First-principles data

Within r2SCAN on r2SCAN+rVV10 geometries, a freestanding (011)-oriented HfO₂ thin film 8 cation layers thick, cut from the ferroelectric orthorhombic Pca2_1 phase (polar axis [001], H₂O-covered surfaces (1 H₂O/37 Å² each)) (remark: not checked against measurements; sensitive to the arrangement of H) is found to have a vacuum level at the polarization's positive face minus that at its negative face of -2.40 eV.
Within DFT-PBEsol, trisilicon tetranitride in No. 176 (β-Si₃N₄-type phase, tensile loading in the [0001] direction, all other stresses zero) (remark: the same calculation in r2SCAN missed its lab check) is found to have an ideal tensile strength (first peak of the true stress) of 52.2 GPa.
Within G0W0@r2SCAN + r2SCAN relaxation energies, a Ta_Ga center in gallium monoarsenide (remark: spin-orbit coupling matters here, and is left out; less sure for a partly filled d or f shell; a charge may not be stable; not converged with the cell's size; not checked against measurements) is found to have a transition level above valence band (+2/+1) of 0.33 eV.
AlN(0001) with 4.0 × 10¹⁴ HF/cm² adsorbed on an initial termination of 75% Al–NH₂ and 25% Al–NH₃ (simulation cell with a 1.00 nm² cross-section parallel to the surface) was studied in r2SCAN+rVV10 (remark: the polar slab has an unscreened field), where its number of broken back bonds in the cell equals 0.0.
The F_N–O_N pair in gallium mononitride (minimum-energy configuration at every charge state) was studied in DFT-HSE06 (remark: the pair may not be bound; not checked against measurements), where its relaxation volume (charge +3, Fermi level at the valence band top) equals 9.1 Å³, its relaxation volume (charge +3, Fermi level at the conduction band bottom) equals 27.4 Å³, its slope of the formation energy with tensile biaxial strain in the (001) plane (charge +3, Fermi level at the valence band top) equals -255 meV/%, its slope of the formation energy with tensile strain under uniaxial stress along [100] (charge +3, Fermi level at the valence band top, minimum over orientations) equals -90 meV/% and its slope of the formation energy with tensile strain under uniaxial stress along [100] (charge +3, Fermi level at the valence band top, maximum over orientations) equals -84 meV/%.
a substitutional P impurity at a lattice site 3.6 Å beneath the (100) surface of Cu was studied in rev-vdW-DF2 (remark: this method missed its lab check on pure metals), where its substitution energy (P taken from gaseous PH3 minus 3/2 H2, Cu returned to solid Cu) equals -0.18 eV and its segregation energy (from the like site 5.4 Å deep, negative if this site is favored) equals 0.04 eV.
Within RPBE-D3//r2SCAN+rVV10, Ru(EtCp)2 adsorbed on bare monoclinic ZrO2(-111) (intact molecule, surface coverage 0.75 nm^-2) (remark: not checked against measurements) is found to have an adsorption energy (negative if bound) of -1.05 eV.
Within DFT-r2SCAN, an In atom (neighbours O at 2.09, 2.10, 2.16, 2.17, 2.37 and 2.41 Å; nearest metal Ga at 3.14 Å; 2.84 Å from the defect) at interstitial H (charge +1; as a hydroxyl; nearest metals Ga at 2.7 Å, In at 2.8 Å, In at 2.8 Å, In at 2.8 Å and Zn at 2.9 Å) in amorphous In-Ga-Zn oxide (In:Ga:Zn = 3:1:2) (remark: not checked against measurements; a learned potential made the glass; includes a lasting rearrangement of the glass; without the cell's charged background, about 0.2 eV higher per unit of positive charge; with the core hole its sign may differ) is found to have an initial-state In 1s binding-energy shift (relative to its element's mean in the defect-free film) of 0.19 eV and an initial-state In 1s binding-energy shift (relative to the same atom without the defect) of -0.22 eV.
gaseous Ge(hmds)⁺ (singlet, cation of: (bis(trimethylsilyl)amido)germanium) was studied in ωB97X-D3(BJ), where its Hirshfeld charge on the Ge atom equals 0.63 e and its Hirshfeld charge on the bis(trimethylsilyl)amido ligand equals 0.37 e.
gaseous TaH2⁺ (triplet, cation of: tantalum dihydride) was studied in ωB97X-D3(BJ), where its Ta-H distance (center to ligand) equals 1.731 Å and its H-Ta-H angle equals 108 degrees.
Within HSE06 on r2SCAN geometries, a Ga atom (bonded to 5 O; 3.33 Å from the defect) at interstitial H (charge +1; as a hydroxyl; nearest metals Ga at 2.4 Å, Ga at 2.5 Å, In at 2.7 Å, Ga at 2.8 Å and Ga at 3.0 Å) in a-In-Ga-O (cation ratio In:Ga = 1:5) (remark: such values missed their lab check; a learned potential made the glass) is found to have a quadrupole coupling C_Q of ⁷¹Ga of 13.4 MHz.
a rutile TiO₂ supercell (8 formula units) with 1 Pb and 2 Ta substituting for Ti atoms (energetically most favorable arrangement found, stress-free monoclinic cell (Cm), referred to ideal rutile axes with a ≤ b) was studied in DFT-PBEsol (remark: not checked against measurements; undoped rutile TiO2 comes out much too soft; includes local shifts around the defects), where its mean polar displacement of Ti along a equals 0.124 Å, its mean polar displacement of Ti along b equals 0.124 Å and its mean polar displacement of Ti along c equals 0.060 Å.
Within a collision-limit estimate on PBE0-D3(BJ), the gas-phase reaction [GaMe2(SMe)]2 → 2 GaMe2(SMe) (remark: not checked against measurements) is found to have a log10 of an upper bound on the high-pressure rate constant in s⁻¹ (200 °C) of 4.1, a log10 of an upper bound on the high-pressure rate constant in s⁻¹ (300 °C) of 6.8 and a log10 of an upper bound on the high-pressure rate constant in s⁻¹ (400 °C) of 8.7.
Within DFT-r2SCAN, an In atom (bonded to 6 O; 2.36 Å from the defect) at an O vacancy (charge +2; the missing O was bonded to 4 In and 1 Ga; nearest metals Ga at 2.2 Å, In at 2.2 Å, In at 2.4 Å, In at 2.5 Å and In at 2.6 Å) in a-In-Ga-O (cation ratio In:Ga = 3:1) (remark: not checked against measurements; a learned potential made the glass; includes a lasting rearrangement of the glass; without the cell's charged background, about 0.2 eV higher per unit of positive charge; with the core hole its sign may differ) is found to have an initial-state In 1s binding-energy shift (relative to its element's mean in the defect-free film) of 0.27 eV and an initial-state In 1s binding-energy shift (relative to the same atom without the defect) of 0.30 eV.
gaseous TiHCl2⁺ (singlet, cation of: dichlorohydridotitanium) was studied in r2SCAN-D4//ωB97X-D3(BJ) (remark: a ground state's spin is unsure), where its electronic energy of the triplet relative to the singlet equals 0.70 eV.
Within HSE06 ΔSCF on r2SCAN geometries, an O_N center in disilicon dinitride oxide in No. 36 (charge +1, atom: O with 3 Si at 1.77 to 1.80 Å, part of the defect) (remark: such values missed their lab check) is found to have a core-level O 1s binding-energy shift (relative to the perfect crystal) of 3.04 eV.
Within DFT-PBEsol, Ce-substituted Pca2₁ HfO₂, 12.5% of cation sites (single-domain (111) epitaxial film at -2% in-plane biaxial strain, single Hf₂₈Ce₄O₆₄ SQS, 1 ∥ long axis, 3 ∥ polarization defined relative to the fluorite phase) (remark: not checked against measurements) is found to have a piezoelectric constant d33,f of a clamped film (along its normal) of -3.36 pm/V.
B-covered Rh(211) surface (atomic B adlayer) (1.07 nm² of surface per periodic cell) was studied in r2SCAN+rVV10//rev-vdW-DF2 (remark: the surface itself rearranges; the slab's lower magnetic state isn't used), where its mean formation energy per adsorbate (23.4 per nm², against BH3(g) and H2(g)) equals -1.56 eV.
Within ωB97M-V//ωB97X-D3(BJ), gaseous Ga(NMe3) (name: (trimethylamine)gallium) (remark: not checked against measurements) is found to have a vertical ionization energy of 4.72 eV and an adiabatic ionization energy of 4.66 eV.
Within RPBE + a Boltzmann size-effect model, Al₂NiSc in No. 63 (orientation-averaged, single crystal, diffuse surface scattering (p = 0)) (remark: not checked against measurements; its bulk resistivity comes from a calculation that missed its lab check) is found to have a square-wire resistivity at 295 K (5 nm wide) of 59.9 μΩ cm, a square-wire resistivity at 295 K (10 nm wide) of 40.6 μΩ cm, a square-wire resistivity at 295 K (20 nm wide) of 30.9 μΩ cm and a square-wire resistivity at 295 K (50 nm wide) of 25.3 μΩ cm.
Within transition-state theory on rev-vdW-DF2//r2SCAN+rVV10, the reaction O-GaMe2* → O-Ga(CH2)* + CH4 (hydrogen transfer between ligands; following O-H* + GaMe3 → O-GaMe2* + CH4; the grafted Ga is bonded to one O and one OH of the surface) on α-cristobalite SiO₂(101) surface with a single-silanol density of 4.9 nm⁻² (cell cross-section 1.63 nm² parallel to the surface) (remark: not checked against measurements; a lower path may exist) is found to have a log10 of the rate constant of crossing the barrier in s⁻¹ (100 °C) of -33.2, a log10 of the rate constant of crossing the barrier in s⁻¹ (200 °C) of -23.4, a log10 of the rate constant of crossing the barrier in s⁻¹ (300 °C) of -17.0 and a log10 of the rate constant of crossing the barrier in s⁻¹ (400 °C) of -12.4.
an isolated system of one neutral scandium atom and one neutral nickel atom (lowest state found, referenced to the free atoms) was studied in scalar-relativistic LDA (remark: not checked against measurements), where its interaction energy (0.2 Å apart) equals 10879.2 eV, its interaction energy (0.25 Å apart) equals 6642.5 eV, its interaction energy (0.3 Å apart) equals 4253.2 eV, its interaction energy (0.35 Å apart) equals 2863.1 eV, its interaction energy (0.4 Å apart) equals 2020.4 eV and its interaction energy (0.45 Å apart) equals 1473.5 eV.
Within DFT-HSE06, a B_Al center in YAl₃N₄ in No. 8 (ordered alloy, Wyckoff position 2a, coordinated by 4 N at an average distance of 1.92 Å) (remark: this charge state isn't settled) is found to have a distance from the B atom to its nearest neighbour, N (charge -1) of 1.46 Å and a displacement of the B atom from the lattice site (charge -1) of 0.89 Å.
the reaction Al(CH3)F* → Al(CH3)* + F* on Mo(111) was studied in RPBE//rev-vdW-DF2, where its activation barrier from the adsorbed reactant equals 0.49 eV.